Computed values

Ba5CuC2O2 (P2/m); r²SCAN (remark: the magnetic order is undecided); maximum atomic magnetic moment μ_max 0.41 μB; magnetization 0.00 T; Fermi-level spin polarization magnitude 0.00 %; energy gain of the FM state over the most stable alternative spin configuration -4 meV per magnetic atom
Bi₂O₃ (P3₂); r²SCAN; heat of formation -1.20 eV/atom; vs measured: Bi2O3 (P21/c): formation enthalpy = -578.2 kJ/mol (298 K)
Y₂Ti₂Si₃ (Cmcm); r²SCAN; ρ 4.35 g/cm³; energy relative to competing phases 105 meV/atom; energy of cohesion 5.25 eV/atom; density of states at the Fermi level 0.37 per eV per atom
NbWMn4 (P63mc), u: 6.4, j: 0.82, double counting: fixed, bands: r2scan, kelvin: 600; r2SCAN+DMFT at 600 K with U = 6.4 eV, J = 0.82 eV and a fixed double counting; magnetic-ion character at the poorer band edge in DMFT, set to 0 if gapless or if a wide band determines the gap 0.00 %
Cd4AsPBr2 (I-42m); HSE06; calculated Eg^dir 1.69 eV; bandgap calculated with spin–orbit coupling (SOC) 1.57 eV
Y₄Sc₅Zr₂Rh₉B₁₆ (P6̄m2); the RPA on formation and cohesion (on r2SCAN's orbitals); RPA cohesive energy 6.09 eV/atom
Co₂AlSi₂ (P3m1); r²SCAN; ρ 5.55 g/cm³; energy relative to competing phases -23 meV/atom; energy of cohesion 4.96 eV/atom; density of states at the Fermi level 0.27 per eV per atom
NbGa₃B₂ (Pmm2); r²SCAN; heat of formation -0.32 eV/atom
BaMnTaO₅ (P1̄); r2SCAN+U; ρ 7.03 g/cm³; energy relative to competing phases 43 meV/atom
NbSbSe4 (P2/c); r2SCAN+rVV10; heat of formation -0.60 eV/atom
WMoO₅ (P2₁/c); r2SCAN+rVV10; heat of formation -2.23 eV/atom
Nb₃Al (P4/mmm); r²SCAN; magnetic moment 0.00 μB per atom